DFT results

Q: What does r²SCAN give for Ca₂LaNi₃Pt₆ in R-3m, #166?
A: The worst-axis ρ0λ is 26.4 ×10⁻¹⁶ Ω m² and the current spin polarisation P is -5 %.

Q: What does r²SCAN give for CaY2Si2S8 in Cc?
A: The zz component of the Ca electric-field-gradient tensor in its principal axis system is -2.05 ×10²¹ V/m², the EFG asymmetry parameter η at the Ca site is 0.33, the absolute value of eQV_zz/h at the calcium nucleus is 2.02 MHz and the position of the highest-frequency peak in the calcium NQR spectrum is 0.428 MHz.

Q: What does r²SCAN give for Fe₅As in Cmmm, #65?
A: The CIELAB lightness L* is 79, the CIE 1976 a* coordinate is 2, the CIELAB b* is 4 and the C* (CIELAB color) is 5.

Q: What does r²SCAN shifted to the HSE06 gap give for RbBiZnF6 in P-31c?
A: The long-wavelength refractive index is 1.52, the electronic part of the relative permittivity (εel) is 2.31, the index of refraction at 589 nm is 1.54, the birefringence Δn at long wavelengths is 0.040, the birefringence at 589 nm is 0.042 and the Abbe number (νd) is 44.